crystal	system	theory	remark	result
CH2OH(ads) on Rh(211) with an initial EtCp coverage of 1.7 per nm²	1.78 nm² cell	RPBE//rev-vdW-DF2	the same calculation in rev-vdW-DF2 missed its lab check on clean surfaces	ΔE_f (vs. CH4(g), H2O(g), H2(g)) 1.48 eV
an extra Sn atom in amorphous TiO2	Fermi level at mid-gap	r²SCAN+rVV10 on r²SCAN geometries	not checked against measurements; a learned potential made the glass	stable charge state q 4 e
the reactant complex of the gas-phase abstraction Sc(Me-amd)Cp2 + H → Sc(CH3NC(CH2)NCH3)Cp2 + H2	doublet; Me-amd: N,N'-dimethylacetamidinate	PBE0-D3(BJ)//ωB97X-D3(BJ)	not checked against measurements	ΔH_298 with respect to the isolated reactants -0.1 kJ mol⁻¹
polar o-HfO2 with 6.25% of the cations replaced by Eu and 1.56% of the O sites left vacant as compensation	stress-free, one quasi-random Hf30Eu2O63 cell, uniform polarization reversal through the tetragonal structure	r²SCAN+rVV10	this method missed its lab check; the tetragonal structure is distorted; real films switch at far lower fields	intrinsic switching field from the maximum slope of the energy path, forward 16.1 MV/cm; E_c,int from the path's maximum slope, backward direction 11.6 MV/cm
aqueous Si–Si hydrolysis of the silicon model cluster SiH(SiH3)2–SiH3	4 further explicit waters, in pure water, direct path with no adduct	ωB97M-V/SMD//B3LYP-D4	this method missed its lab check	Gibbs energy of activation at 25 °C taken as the largest increase from the reactants or any preceding minimum 147.0 kJ mol⁻¹; log10 of the per-bond transition state theory rate in s⁻¹ at 25 °C in pure H2O -13.0
vapor-phase ligand metathesis of SiHCl(CH2CH3)2 with Zn(C2H5)2 giving SiH(CH2CH3)3 and Zn(C2H5)Cl	-	r²SCAN-D4//ωB97X-D3(BJ)	not checked against measurements	activation enthalpy at 298 K relative to the separated reactants on the singlet surface 90.2 kJ mol⁻¹
(001) facet of monoclinic-phase HfO2, fluorinated to 7.6 bridging F per nm²	C atom (bonded to 3 H and C; C-C 1.53 Å) of intact adsorbed ZnEt2, coverage 0.95 per nm²	PBEsol ΔSCF on r²SCAN+rVV10 geometries	its lab check passed, but had no case like this; one of several forms of this termination; the surface is metastable, as it has a lower form	C 1s core ionization energy (relative to the vacuum level of the surface with no adsorbate, calibrated using one experimental peak) 290.07 eV
GaAs (gallium monoarsenide)	Co_i defect, in its lowest form at each charge	HSE06	-	charge-state +1 relaxation volume, Fermi level pinned to the valence band edge 7.0 Å³; relaxation volume in charge state +1 with the Fermi level at the conduction band minimum 25.8 Å³; formation energy shift per percent of tensile biaxial (001) strain, q = +1, at E_F = E_V -36 meV/%; ∂E_form/∂ε for [110] uniaxial loading with free lateral relaxation, tensile strain positive, charge +1, Fermi energy at the VBM -18 meV/%
BF3 adsorbed on Pt(111)	-	rev-vdW-DF2	-	length of the F–B bond in the adsorbed state 1.32 angstrom
diffusion of the pair of substitutional Ru and a vacancy on Ti sites in bulk C54 TiSi2	-	r2SCAN	not checked against measurements	migration energy barrier 4.21 eV
adsorbed I atom on the Ru/Si-terminated RuSi(110) surface (CsCl-type lattice) pre-dosed with 7.2 Cl per nm²	0.97 nm² cell	rev-vdW-DF2	the layer rearranges into a higher form than its reference, and a lower one may exist	nearest-neighbour I_ads–Ru_surf distance 2.66 angstrom
SiCl3I(a) → SiCl3(a) + I(a) on Ti5Si3(0001)-Si/Ti	-	r²SCAN+rVV10//rev-vdW-DF2	the same calculation in rev-vdW-DF2 missed its lab check; run without spin, with rev-vdW-DF2's change with spin added; the program warned about an electronic state; it probably has a faster way to split	forward barrier E_a,fwd, referenced to the adsorbed reactant 0.30 eV; saddle-point energy with respect to the gaseous reactant -2.28 eV